compound, symmetry, system, theory, theoretical smallest direct gap [eV]
ordered PbS0.2Te0.8, I4/mmm, -1% biaxial strain in the (001) plane, DFT-HSE06, 0.611
MgGeO2, P4mm, -, DFT-r2SCAN, 2.452
HfPtSSe3, -, "ultrathin sheet, +2% biaxial strain in its plane", HSE06@PBE, 1.829
YSc2In3N6, Cm, +1.2% biaxial strain in the (001) plane, DFT-PBE, 1.413
Ti2Si3C5, P3m1, at 10 GPa, DFT-HSE06, 2.035
zirconium silicate, R-3m, -, SCAN, 4.326
ordered Hg0.5Zn0.5S0.5Se0.5, P3m1, -, HSE06@PBE, 1.270
ordered W0.5Mo0.5Se2, -, "ultrathin sheet, +1.5% uniaxial strain in its plane, at right angles to a shortest lattice vector", HSE06@PBE, 2.058